Simulation summary

Within DFT-r2SCAN, an In atom (with a share of the trapped electrons; neighbours O at 2.11, 2.13 and 2.18 Å; nearest metal In at 2.88 Å; 3.01 Å from the defect) at interstitial H (charge -1; as a hydroxyl; nearest metals Ga at 2.6 Å, In at 2.7 Å, In at 2.8 Å, In at 3.0 Å and In at 3.4 Å) in amorphous In-Ga-Zn-O (In:Ga:Zn = 3:2:1) (remark: not checked against measurements; a learned potential made the glass; it may ionize in a larger cell; metals trap two of the electrons, and in HSE06 such forms are almost never as stable as charge +1; without the cell's charged background, about 0.2 eV higher per unit of positive charge; with the core hole its sign may differ) is found to have an In 1s binding energy shift in the initial-state approximation, relative to the In mean in the pristine film of 0.03 eV and an initial-state chemical shift of the In 1s XPS binding energy from the same atom's defect-free value of -0.20 eV.

Within DFT-r2SCAN, an In atom (bonded to 5 O; 3.87 Å from the defect) at an O vacancy (charge +2; the missing O was bonded to 3 In; nearest metals In at 1.9 Å, In at 2.1 Å, In at 3.0 Å, In at 3.6 Å and In at 3.7 Å) in amorphous In-Zn-O with In:Zn = 5:1 (remark: not checked against measurements; a learned potential made the glass; includes a lasting rearrangement of the glass; without the cell's charged background, about 0.2 eV higher per unit of positive charge; with the core hole its sign may differ) is found to have an In 1s binding energy shift in the initial-state approximation, relative to the In mean in the pristine film of 0.25 eV and an initial-state chemical shift of the In 1s XPS binding energy from the same atom's defect-free value of 0.19 eV.

An In atom (bonded to 5 O; to 6 O without the defect; 2.52 Å from the defect) at an O vacancy with one H 2.6 Å away (charge -1; as H on metal; the missing O was bonded to 3 In; the metals nearest to the vacant site are In at 1.6 Å, In at 2.2 Å, In at 2.5 Å, In at 2.8 Å and Ga at 3.0 Å) in amorphous In-Ga-O with In:Ga = 3:1 was studied in DFT-r2SCAN (remark: not checked against measurements; a learned potential made the glass; it may ionize in a larger cell; metals trap two of the electrons, and in HSE06 such forms are almost never as stable as charge +1; without the cell's charged background, about 0.2 eV higher per unit of positive charge; with the core hole its sign may differ), where its In 1s binding energy shift in the initial-state approximation, relative to the In mean in the pristine film equals 0.57 eV and its initial-state chemical shift of the In 1s XPS binding energy from the same atom's defect-free value equals 0.40 eV.

An In atom (bonded to 6 O; to 5 O without the defect; 2.28 Å from the defect) at an O vacancy holding two H (charge +2; as one H on metal and a hydroxyl; the missing O was bonded to 2 In and 1 Ga; nearest metals Ga at 1.9 Å, In at 2.3 Å, In at 2.4 Å, In at 3.4 Å and Ga at 3.5 Å) in amorphous In-Ga-O with In:Ga = 1:2 was studied in DFT-r2SCAN (remark: not checked against measurements; a learned potential made the glass; includes a lasting rearrangement of the glass; without the cell's charged background, about 0.2 eV higher per unit of positive charge; with the core hole its sign may differ), where its In 1s binding energy shift in the initial-state approximation, relative to the In mean in the pristine film equals 0.43 eV and its initial-state chemical shift of the In 1s XPS binding energy from the same atom's defect-free value equals 0.43 eV.

An In atom (with a share of the trapped electrons; neighbours O at 2.10, 2.15 and 2.17 Å; nearest metal In at 2.78 Å; 1.88 Å from the defect) at an O vacancy holding one H (charge -1; as H on metal; the missing O was bonded to 3 In; nearest metals In at 1.7 Å, In at 1.9 Å, In at 2.2 Å, In at 3.3 Å and In at 3.7 Å) in amorphous In-Zn-O with In:Zn = 2:1 was studied in DFT-r2SCAN (remark: not checked against measurements; a learned potential made the glass; it may ionize in a larger cell; metals trap two of the electrons, and in HSE06 such forms are almost never as stable as charge +1; without the cell's charged background, about 0.2 eV higher per unit of positive charge; with the core hole its sign may differ), where its In 1s binding energy shift in the initial-state approximation, relative to the In mean in the pristine film equals 0.40 eV and its initial-state chemical shift of the In 1s XPS binding energy from the same atom's defect-free value equals 0.15 eV.

Within DFT-r2SCAN, an In atom (bonded to 6 O; 2.67 Å from the defect) at interstitial H (charge +1; as a hydroxyl; nearest metals Ga at 2.3 Å, Ga at 2.6 Å, In at 2.7 Å, Zn at 3.0 Å and Ga at 3.2 Å) in amorphous In-Ga-Zn-O (In:Ga:Zn = 1:4:1) (remark: not checked against measurements; a learned potential made the glass; without the cell's charged background, about 0.2 eV higher per unit of positive charge; with the core hole its sign may differ) is found to have an In 1s binding energy shift in the initial-state approximation, relative to the In mean in the pristine film of 0.11 eV and an initial-state chemical shift of the In 1s XPS binding energy from the same atom's defect-free value of 0.31 eV.

Within DFT-r2SCAN, an In atom (bonded to 5 O; 3.81 Å from the defect) at an O vacancy with one H 2.3 Å away (charge -1; as H on metal; the missing O was bonded to 1 In and 3 Zn; the metals nearest to the vacant site are In at 1.5 Å, Zn at 1.7 Å, Zn at 1.9 Å, Zn at 2.4 Å and Zn at 3.4 Å) in amorphous In-Zn oxide (In:Zn = 1:1) (remark: not checked against measurements; a learned potential made the glass; it may ionize in a larger cell; metals trap two of the electrons, and in HSE06 such forms are almost never as stable as charge +1; without the cell's charged background, about 0.2 eV higher per unit of positive charge; with the core hole its sign may differ) is found to have an In 1s binding energy shift in the initial-state approximation, relative to the In mean in the pristine film of -0.14 eV and an initial-state chemical shift of the In 1s XPS binding energy from the same atom's defect-free value of 0.06 eV.

Within DFT-r2SCAN, an In atom (bonded to 6 O; 3.44 Å from the defect) at an O vacancy holding one H (charge +1; as H on metal; the missing O was bonded to 4 In; nearest metals In at 2.0 Å, In at 2.4 Å, In at 2.5 Å, In at 2.6 Å and In at 3.4 Å) in amorphous In2O3 (remark: not checked against measurements; a learned potential made the glass; without the cell's charged background, about 0.2 eV higher per unit of positive charge; with the core hole its sign may differ) is found to have an In 1s binding energy shift in the initial-state approximation, relative to the In mean in the pristine film of -0.18 eV and an initial-state chemical shift of the In 1s XPS binding energy from the same atom's defect-free value of 0.00 eV.

Within DFT-r2SCAN, an In atom (bonded to 5 O; 3.65 Å from the defect) at an O vacancy (charge +2; the missing O was bonded to 1 In and 4 Zn; nearest metals Zn at 2.0 Å, Zn at 2.1 Å, Zn at 2.3 Å, In at 2.4 Å and Zn at 3.0 Å) in amorphous In-Zn-O with In:Zn = 1:3 (remark: not checked against measurements; a learned potential made the glass; includes a lasting rearrangement of the glass; without the cell's charged background, about 0.2 eV higher per unit of positive charge; with the core hole its sign may differ) is found to have an In 1s binding energy shift in the initial-state approximation, relative to the In mean in the pristine film of 0.01 eV and an initial-state chemical shift of the In 1s XPS binding energy from the same atom's defect-free value of -0.36 eV.

Within DFT-r2SCAN, an In atom (bonded to 6 O; 2.91 Å from the defect) (the higher in shift of 2 such) at interstitial H (charge +1; as a hydroxyl; nearest metals Ga at 2.4 Å, In at 2.6 Å, Ga at 2.6 Å, In at 2.9 Å and In at 2.9 Å) in amorphous In-Ga-Zn-O (In:Ga:Zn = 3:1:1) (remark: not checked against measurements; a learned potential made the glass; without the cell's charged background, about 0.2 eV higher per unit of positive charge; with the core hole its sign may differ) is found to have an In 1s binding energy shift in the initial-state approximation, relative to the In mean in the pristine film of 0.02 eV and an initial-state chemical shift of the In 1s XPS binding energy from the same atom's defect-free value of 0.06 eV.

Within DFT-r2SCAN, an In atom (with a share of the trapped electrons; neighbours O at 2.12, 2.14, 2.20, 2.24 and 2.36 Å; nearest metal Ga at 3.08 Å; 2.83 Å from the defect) at interstitial H (charge -1; as a hydroxyl; nearest metals In at 2.5 Å, Ga at 2.7 Å, In at 2.8 Å, In at 2.8 Å and Ga at 2.9 Å) in amorphous In-Ga-O with In:Ga = 2:1 (remark: not checked against measurements; a learned potential made the glass; it may ionize in a larger cell; metals trap two of the electrons, and in HSE06 such forms are almost never as stable as charge +1; includes a lasting rearrangement of the glass; without the cell's charged background, about 0.2 eV higher per unit of positive charge; with the core hole its sign may differ) is found to have an In 1s binding energy shift in the initial-state approximation, relative to the In mean in the pristine film of 0.26 eV and an initial-state chemical shift of the In 1s XPS binding energy from the same atom's defect-free value of 0.27 eV.

Within DFT-r2SCAN, an In atom (bonded to 6 O; 3.86 Å from the defect) at an O vacancy holding one H (charge +1; as H on metal; the missing O was bonded to 2 Ga and 1 Zn; nearest metals Ga at 1.7 Å, Zn at 2.1 Å, Ga at 2.8 Å, Zn at 2.9 Å and In at 3.4 Å) in amorphous In-Ga-Zn-O (In:Ga:Zn = 2:1:2) (remark: not checked against measurements; a learned potential made the glass; includes a lasting rearrangement of the glass; without the cell's charged background, about 0.2 eV higher per unit of positive charge; with the core hole its sign may differ) is found to have an In 1s binding energy shift in the initial-state approximation, relative to the In mean in the pristine film of -0.31 eV and an initial-state chemical shift of the In 1s XPS binding energy from the same atom's defect-free value of 0.07 eV.